Simulation summary

crystal	symmetry	case	functional	result
HfSc3N4	Pm-3m	-1.5% uniaxial strain along [001]	MACE-MPA-0 (machine-learned potential)	energy relative to the unstrained structure 3.385 meV/atom; σ (uniaxial, tension positive) -6.487 GPa
cubic LaAlO3	Pm-3m	+2.4% biaxial strain in the (001) plane, other dimensions held	r2SCAN+rVV10	energy relative to the unstrained structure 17.47 meV/atom; mean biaxial stress (tension positive) 10.80 GPa
Sn2Si3	Cm	+2% biaxial strain in the (001) plane, other dimensions held	PBEsol	energy relative to the unstrained structure 9.407 meV/atom; mean biaxial stress (tension positive) 2.849 GPa
orthorhombic NaNO₂	No. 44	+1.6% strain along [010], no Poisson relaxation	PBEsol	energy relative to the unstrained structure 0.431 meV/atom; σ (uniaxial, tension positive) 0.984 GPa
orthorhombic SnWO₅	No. 38	+1% isotropic strain within the (010) plane	MACE-MPA-0 (machine-learned potential)	energy relative to the unstrained structure 3.374 meV/atom; mean biaxial stress (tension positive) 3.632 GPa
trigonal ordered InTe₀.₅Se₀.₂₅S₀.₂₅	No. 156	[0001]–[11̄00] shear strain: +6.75%	PET-MAD-S 1.6+D3(BJ) (machine-learned potential)	energy relative to the unstrained structure 2.789 meV/atom; shearing stress (τ) 0.150 GPa
tetragonal ordered Cd₀.₅Hg₀.₅S	No. 115	-1.5% isotropic strain within the (001) plane	Stillinger-Weber (force field)	energy relative to the unstrained structure 3.641 meV/atom; mean biaxial stress (tension positive) -1.572 GPa
monoclinic CoAu₂Cu	No. 12	[100]–[010] shear strain: +6.75%	EAM (force field)	energy relative to the unstrained structure 6.464 meV/atom; shearing stress (τ) 2.129 GPa
hexagonal ordered W₀.₂₅Mo₀.₇₅N	No. 187	under biaxial strain of +3% in the (0001) plane, other dimensions fixed	MACE-MPA-0 (machine-learned potential)	energy relative to the unstrained structure 48.29 meV/atom; mean biaxial stress (tension positive) 23.40 GPa
zinc-blende Si₀.₅Ge₀.₅	-	+1.5% isotropic strain within the (001) plane	PET-MAD-S 1.6 (machine-learned potential)	energy relative to the unstrained structure 3.903 meV/atom; mean biaxial stress (tension positive) 1.882 GPa
InGa3Se3S	P3m1	+2.4% biaxial strain in the (0001) plane, other dimensions held	SevenNet-l3i5+D3(BJ) (machine-learned potential)	energy relative to the unstrained structure 9.502 meV/atom; mean biaxial stress (tension positive) 2.390 GPa
orthorhombic BaSrTiSnO₆	No. 47	-1.2% isotropic strain within the (100) plane	rigid-ion Morse (force field)	energy relative to the unstrained structure 3.427 meV/atom; mean biaxial stress (tension positive) -3.588 GPa
Ni6GaAl	P4/mmm	-2% biaxial strain in the (001) plane	PET-OMat-S (machine-learned potential)	energy relative to the unstrained structure 6.341 meV/atom; mean biaxial stress (tension positive) -4.755 GPa
cubic Li₃Sb	No. 225	under biaxial strain of +2.4% in the (111) plane, other dimensions fixed	MACE-MPA-0 (machine-learned potential)	energy relative to the unstrained structure 6.056 meV/atom; mean biaxial stress (tension positive) 2.182 GPa
monoclinic ordered Ge₀.₄Si₀.₆	No. 12	-1% isotropic strain within the (001) plane	GFN1-xTB (tight binding)	energy relative to the unstrained structure 2.056 meV/atom; mean biaxial stress (tension positive) -1.447 GPa
monoclinic Be₃Zn₃S₄Se₂	No. 8	uniaxial strain ∥ [001]: -0.5%	PET-OMAD-S (machine-learned potential)	energy relative to the unstrained structure 0.155 meV/atom; σ (uniaxial, tension positive) -0.571 GPa
trigonal PbSi₇C₈	No. 156	-3% strain along [0001], no Poisson relaxation	PBE	energy relative to the unstrained structure 15.96 meV/atom; σ (uniaxial, tension positive) -15.23 GPa
rhombohedral Ga₅AlAs₆	No. 146	+2.4% isotropic strain within the (0001) plane	PBEsol	energy relative to the unstrained structure 12.74 meV/atom; mean biaxial stress (tension positive) 3.588 GPa
tetragonal GeScBiTe₄	No. 119	uniaxial strain ∥ [001]: +1%	PET-MAD-S 1.6 (machine-learned potential)	energy relative to the unstrained structure 0.852 meV/atom; σ (uniaxial, tension positive) 0.806 GPa
rhombohedral InGaScAlO₆	No. 146	uniaxial strain ∥ [0001]: +0.5%	PBEsol	energy relative to the unstrained structure 0.141 meV/atom; σ (uniaxial, tension positive) 1.139 GPa
tetragonal Sr₂TiNbO₆	No. 123	+0.8% isotropic strain within the (100) plane	PET-MAD-S 1.6 (machine-learned potential)	energy relative to the unstrained structure 1.763 meV/atom; mean biaxial stress (tension positive) 2.708 GPa
Ga8Se5S3	P3m1	+1% biaxial strain in the (0001) plane, other dimensions held	r2SCAN+D3(BJ)	energy relative to the unstrained structure 1.991 meV/atom; mean biaxial stress (tension positive) 1.328 GPa
rutile TiO₂	-	uniaxial strain ∥ [001]: +1%	LDA	energy relative to the unstrained structure 1.231 meV/atom; σ (uniaxial, tension positive) 3.998 GPa
YSc2InN4	I4/mmm	+2.25% uniaxial strain along [100], other dimensions held	PET-MAD-S 1.6 (machine-learned potential)	energy relative to the unstrained structure 6.025 meV/atom; σ (uniaxial, tension positive) 6.556 GPa